Within HSE06-D3(BJ)//r²SCAN+rVV10 with a CCSD(T) cluster correction, the etch step (*Si)(*SiH)2SiH + H2O(g) + H2O(g) → (*Si)(*SiH)2Si(OH) + H2(g) + H2O(g) (H2O replacing H, with a second H2O as the proton's relay) on (110) surface of silicon with every outermost atom terminated by a single hydrogen atom (computational cell spanning 1.25 nm² in the surface plane) (remark: r2SCAN+rVV10 missed its lab check on barriers) is found to have a barrier height ΔE‡ above the adsorbed pre-reaction complex of 1.77 eV, an E(TS) − E(separated reactants) of 1.31 eV and a reverse activation energy relative to the adsorbed products of 2.13 eV. The etch step (*Ge)2(*GeCl)GeCl + H2O(g) → (*Ge)2(*GeCl)Ge(OH) + HCl(g) (H2O replacing Cl) on Ge(100)-(2×1), with one Cl on each dimer atom (1.28 nm² cell) was studied in RPBE//r²SCAN+rVV10 (remark: r2SCAN+rVV10 missed its lab check on barriers), where its barrier height ΔE‡ above the adsorbed pre-reaction complex equals 0.98 eV, its E(TS) − E(separated reactants) equals 1.04 eV, its reverse activation energy relative to the adsorbed products equals 0.06 eV and its largest forward energy span between any two states of the reaction profile, including desorption equals 1.04 eV. Within HSE06-D3(BJ)//r²SCAN+rVV10, the ligand transfer F* + BBr3 → Br* + BFBr2, which hands Br to a top Al atom (originally bonded to 3 O and 3 F) on fluorinated α-Al2O3(0001), with 15.3 F per nm² (1.37 nm² cell) (remark: r2SCAN+rVV10 missed its lab check on barriers; a surface atom is also pulled from its site) is found to have a barrier height measured from the adsorbed state of 2.75 eV, an energy of the transition state relative to the isolated reactants of 2.27 eV, a reverse activation energy from the adsorbed products of 0.70 eV and an effective activation energy Ea,eff (largest uphill climb from any state to a later one, desorption included) of 2.75 eV. The reaction O-H* + HfCp2Cl2 → O-Hf(C5H5)2Cl* + HCl (HfCp2Cl2 = dichlorobis(cyclopentadienyl)hafnium) on amorphous HfO2 surface with an OH density of 6.7 nm⁻² (cell footprint 1.19 nm²) was studied in r²SCAN+rVV10 (remark: this method missed its lab check on barriers; one patch of a glass that a learned potential made), where its barrier height measured from the adsorbed state equals 0.78 eV and its apparent barrier (transition state vs. separated reactants) equals -0.56 eV. Within HSE06-D3(BJ)//r²SCAN+rVV10, the reaction O-SiMe3* + AlCl3 → O-AlCl2* + SiMe3Cl (inhibitor's displacement; following O-H* + SiMe3(NMe2) → O-SiMe3* + HNMe2; the grafted Si is bonded to one O of the surface) on α-cristobalite SiO2(101) with 4.9 Q3 silanols (single Si-OH) per nm² (cell cross-section 1.63 nm² parallel to the surface) (remark: not checked against measurements; a higher saddle may lie on the way; other bonds change too) is found to have a ΔE‡ (from the adsorbed state) of 1.37 eV, an apparent activation energy (TS relative to the separated reactants) of -0.35 eV, a reverse activation energy from the adsorbed products of 1.15 eV and a maximum uphill energy along the full pathway through desorption, from any state to any later one of 1.39 eV. Within RPBE//r²SCAN+rVV10, the reaction C5H7O2* + H2O → Hacac + OH* at a full inhibitor layer of acetylacetone (enol) (bound by Hacac → C5H7O2* + ½ H2; 3.3 per nm²) on clean molybdenum (110) surface (cell footprint 1.54 nm²) (remark: r2SCAN+rVV10 missed its lab check on layers' densities and losses; a higher saddle may lie on the way; includes a rearrangement of the surface; the reference surface relaxed to a lower form) is found to have a barrier height measured from the adsorbed state of 0.72 eV. Within RPBE//r²SCAN+rVV10, the reaction N-H* + AlBr3 → N-AlBr2* + HBr (first ligand exchange) on AlN(10-10) with Al-NH2 and N-H surface groups, one on each top Al and N atom (cell cross-section 0.93 nm² parallel to the surface) (remark: r2SCAN+rVV10 missed its lab check on barriers) is found to have a ΔE‡ (from the adsorbed state) of 0.49 eV, an apparent activation energy (TS relative to the separated reactants) of -0.46 eV, a reverse activation energy from the adsorbed products of 0.54 eV and a maximum uphill energy along the full pathway through desorption, from any state to any later one of 0.70 eV. The etch step (*Ge)2(*GeCl)SiCl + HCl(g) → (*Ge)(*GeCl)SiCl2 + *GeH (HCl breaking the Si-Ge back bond) on Si0.5Ge0.5(100)-(2×1), with one Cl on each dimer atom (at the Si that starts bonded to Cl at 2.04, Ge at 2.38, Ge at 2.39 and Ge at 2.46 Å, whose 2.38 Å bond breaks, 1.22 nm² cell) was studied in r²SCAN+rVV10 (remark: this method missed its lab check on barriers; one random arrangement of the alloy), where its barrier height ΔE‡ above the adsorbed pre-reaction complex equals 1.67 eV, its E(TS) − E(separated reactants) equals 1.50 eV, its Ea,rev equals 1.24 eV and its overall barrier height (largest energy of any state relative to any preceding state) equals 1.67 eV. The reaction SiCl2(g) + H* → SiHCl2* (insertion in a surface bond) at a surface Si atom at a step's edge on H-terminated 4H-SiC(000-1) with bilayer steps (cell cross-section 2.62 nm² parallel to the surface) was studied in RPBE//r²SCAN+rVV10 (remark: not checked against measurements), where its ΔE‡ (from the adsorbed state) equals 1.07 eV, its apparent activation energy (TS relative to the separated reactants) equals 1.00 eV and its Ea,rev equals 1.77 eV. The reaction O-H* + InCl3 → O-InCl2* + HCl (first ligand exchange) on OH-terminated amorphous InGaZnO4 (6.9 OH nm⁻²) (calculated in a cell of 1.16 square nanometers) was studied in RPBE//r²SCAN+rVV10 (remark: r2SCAN+rVV10 missed its lab check on barriers; a lower path may exist; one patch of a glass that a learned potential made), where its intrinsic activation energy (adsorbed state to transition state) equals 1.07 eV, its ΔE‡ relative to separated reactants equals 0.42 eV, its reverse activation energy relative to the adsorbed products equals 0.07 eV and its maximum rise in energy from any state to a later one on the full reaction and desorption profile equals 1.07 eV. Within rev-vdW-DF2//r²SCAN+rVV10, the reaction Ru(acac)2(CO)2 → Ru(acac)2(CO)* + CO (Ru(acac)2(CO)2 = bis(acetylacetonato)dicarbonylruthenium) on amorphous MoO3 with 4.1 OH per nm² (a model of molybdenum's native oxide) (1.46 nm² cell) (remark: r2SCAN+rVV10 missed its lab check on barriers; from a constrained structure, not a true saddle; its electronic state is in doubt; one patch of a glass that a learned potential made) is found to have a barrier height measured from the adsorbed state of 1.89 eV and an apparent barrier (transition state vs. separated reactants) of 0.84 eV. The reaction C5H13O3Si* + H* → C5H14O3Si at a full inhibitor layer of trimethoxy(propyl)silane (bound by Si(nPr)(OMe)3 + H* → SiC5H13O2* + CH4O; 1.8 per nm²) on TiN(111), with a full layer of O in the places of the next N, and H on one O in three (1.62 nm² cell) was studied in r²SCAN+rVV10 (remark: this method missed its lab check on layers' densities and losses), where its kinetic barrier equals 1.82 eV, its reaction energy with products adsorbed equals 1.75 eV, its reaction energy ΔE, products fully separated equals 3.46 eV and its E_des of the gaseous product equals 1.71 eV. The reaction Ru(EtCp)2 → C14H17Ru* + H* (by C-H scission; Ru(EtCp)2 = bis(ethylcyclopentadienyl)ruthenium) on amorphous WO3 with an OH density of 4.1 nm⁻², as a model of native W oxide (cell footprint 1.46 nm²) was studied in r²SCAN+rVV10 (remark: this method missed its lab check on barriers; a higher saddle may lie on the way; an unconfirmed saddle; one patch of a glass that a learned potential made), where its barrier height measured from the adsorbed state equals 1.69 eV and its apparent barrier (transition state vs. separated reactants) equals 0.52 eV. The reaction Si (adatom) + Ga (top layer) → Si (top layer) + Ga (adatom) (an adatom's exchange into the top layer) on adsorbate-free GaN(10-10) (cell cross-section 1.32 nm² parallel to the surface) was studied in rev-vdW-DF2//r²SCAN+rVV10 (remark: not checked against measurements), where its activation energy barrier (Ea) equals 0.81 eV and its Ea,rev equals 2.48 eV. Within HSE06-D3(BJ)//r²SCAN+rVV10, the reaction NMe3 → C3H9N* (in which the surface's N-Si bond parts; NMe3 = trimethylamine) on amorphous Si3N4 with 4.3 NH2 and 4.3 NH per nm² (1.16 nm² cell) (remark: r2SCAN+rVV10 missed its lab check on barriers; its edge-sharing tetrahedra may be unusually reactive; one patch of a glass that a learned potential made; the slab has a lower form) is found to have a barrier height measured from the adsorbed state of 1.33 eV and an apparent barrier (transition state vs. separated reactants) of 0.71 eV. The reaction Si-O + HF → Si-F + H-O of one molecule with one Si-O bond in a-Al2SiO5 (single typical site: bond length 1.63 Å, Si under attack with 4 O neighbors, departing O with 2 Si neighbors and a bond angle of 170°) was studied in rev-vdW-DF2 on r²SCAN+rVV10 geometries (remark: barely checked against measurements; a learned potential made the glass; other bonds change too; probably about 0.2 eV too low, to judge by coupled cluster on molecules; the search is unsure in glasses with a metal; the highest of 2 saddles; includes the molecule's move from another atom, where it may react more easily), where its energy barrier relative to the most stable pre-reaction complex at the bond equals 1.33 eV. Within RPBE//r²SCAN+rVV10, the etch step *PtF + *F → PtF2(g) (the Pt is an adatom, and takes F from the terrace) on Pt(111) with 3.7 F per nm² on its terrace (1.07 nm² cell) (remark: not checked against measurements; a higher saddle may lie on the way; its electronic state is in doubt) is found to have a forward activation energy of 0.27 eV. The reaction O-H* + AlMe2(OiPr) → O-AlMe(OiPr)* + CH4 (first ligand exchange) on La2O3 (0001) (hexagonal, hydroxylated, 10.0 OH/nm²) (cell cross-section 1.20 nm² parallel to the surface) was studied in rev-vdW-DF2//r²SCAN+rVV10 (remark: r2SCAN+rVV10 missed its lab check on barriers; a higher saddle may lie on the way), where its ΔE‡ (from the adsorbed state) equals 0.81 eV, its apparent activation energy (TS relative to the separated reactants) equals -1.74 eV and its reverse activation energy from the adsorbed products equals 1.78 eV. Within r²SCAN+rVV10, the reaction CH3* + H* → CH4(g) (recombinative desorption) at two neighbouring top atoms (B-CH3 and Ga-H) on otherwise H-covered GaN(0001) (H on three top atoms in four, 1.05 nm² cell) (remark: this method missed its lab check on barriers) is found to have a reaction barrier starting from an intermediate, E_act of 2.39 eV and a reverse barrier from an intermediate of 2.60 eV. Within r²SCAN+rVV10, the reaction Mo(C6H6)2 → Mo(C6H6)* + C6H6* at a full inhibitor layer of butanethiol (bound by BuSH → C4H9* + S* + ½ H2; 2.7 per nm²) on clean tungsten (110) surface (cell footprint 1.48 nm²) (remark: not checked against measurements; from a constrained structure, not a true saddle; the inhibitors move aside, over an unknown barrier) is found to have a barrier height measured from the adsorbed state of 2.11 eV. Within RPBE//r²SCAN+rVV10, the etch step *NbF3 + *F → NbF4(g) (the Nb is an adatom, and takes F from the terrace) on Nb(110) at a terrace loading of 3.3 F/nm² (simulation cell with a 1.23 nm² cross-section parallel to the surface) (remark: not checked against measurements; a higher saddle may lie on the way; the initial surface has a lower form) is found to have a forward activation energy of 0.28 eV.